DFT results

| Compound | Symmetry | System | Theory | Result |
|---|---|---|---|---|
| C16H12N8Se2 | P-1 | at 1.5 GPa | HSE06+D3 | longest distance from H to its first shell of neighbours 1.083 Å; change in volume -9.349 % |
| C8H7BrO2Ru | P-1 | at 6 GPa | r²SCAN+D3(BJ) | longest distance from H to its first shell of neighbours 1.087 Å; change in volume -21.96 % |
| C3H9ClSn | P21/m | at 2 GPa | HSE06+D3 | longest distance from H to its first shell of neighbours 1.086 Å; change in volume -15.14 % |
| C18H8B2N4O4 | P-1 | at 1 GPa | r²SCAN+D3(BJ) | longest distance from H to its first shell of neighbours 1.082 Å; change in volume -6.743 % |
| CH3Cl3Sn | Pnma | - | HSE06+D3 | longest distance from H to its first shell of neighbours 1.087 Å |
| C2H6Cl2SO | P21 | at 4 GPa | r²SCAN+D3(BJ) | longest distance from H to its first shell of neighbours 1.087 Å; change in volume -18.42 % |
| C2H8ClNOGe | P-1 | - | HSE06+D3 | longest distance from H to its first shell of neighbours 1.514 Å |
| C6H14N8NiO2 | P21/c | at 8 GPa | r²SCAN+rVV10 | longest distance from H to its first shell of neighbours 1.086 Å; change in volume -19.60 % |
| C8H4N2 | P21/c | at 2 GPa | HSE06+D3 | longest distance from H to its first shell of neighbours 1.080 Å; change in volume -11.60 % |
| C9H5N | P-1 | +1.5% biaxial strain in the (001) plane | r²SCAN+D3(BJ) | longest distance from H to its first shell of neighbours 1.085 Å; strain normal to the (001) plane -0.978 % |
| C15H15N3O2 | P-1 | at 4 GPa | rVV10 | longest distance from H to its first shell of neighbours 1.100 Å; change in volume -15.19 % |
| C2H8FN4O4P | Cc | - | r²SCAN+D3(BJ) | longest distance from H to its first shell of neighbours 1.033 Å |
| C9H8BrNO2 | P-1 | at 6 GPa | HSE06+D3 | longest distance from H to its first shell of neighbours 1.085 Å; change in volume -21.59 % |
| C8H10N2O6 | P1 | -2.4% uniaxial strain along [100] | r²SCAN+D3(BJ) | longest distance from H to its first shell of neighbours 1.097 Å; mean transverse strain 0.972 % |
| C4H7BrINTe2 | Cc | +1% uniaxial strain along [001] | hybrid DFT (HSE06) | longest distance from H to its first shell of neighbours 1.095 Å; mean transverse strain -0.118 % |
| C10H22 | P-1 | at 1.5 GPa | HSE06+D3 | longest distance from H to its first shell of neighbours 1.095 Å; change in volume -9.895 % |